First-principles data

Task: estimate the PBEsol result for Mn3Co2IrGe6 [Cmmm] (remark: doubtful: the cell and its end members may not have kept one structure).
Answer: energy of mixing from MnCoGe2 and MnIrGe2 in the P6/mmm structure -16.47 meV/atom